Calculated properties

According to r2SCAN molecular dynamics, a recoiling As atom in AlAs in F-43m (bonded to 4 Al, 144-atom cell at 0 K, kicked along [-0.2 -1 -0.57], 29° from pointing at a bonded neighbour, on a line that passes 1.2 Å from the Al atom 2.1 Å ahead) has a peak kinetic energy of the most energetic secondary recoil for a primary recoil of 6.91 eV of 2.0 eV, a peak kinetic energy of the most energetic secondary recoil for a primary recoil of 8.29 eV of 2.4 eV, a peak kinetic energy of the most energetic secondary recoil for a primary recoil of 9.95 eV of 2.8 eV, a peak kinetic energy of the most energetic secondary recoil for a primary recoil of 11.9 eV of 3.4 eV, a peak kinetic energy of the most energetic secondary recoil for a primary recoil of 14.3 eV of 4.0 eV and a peak kinetic energy of the most energetic secondary recoil for a primary recoil of 17.2 eV of 4.8 eV.